First-principles data

We ran r2SCAN-D4//ωB97X-D3(BJ) on gaseous Co(CO)(NO)⁺ (doublet, cation of: carbonyl(nitrosyl)cobalt) and found that its ΔE_elec (quartet − doublet) is 0.39 eV.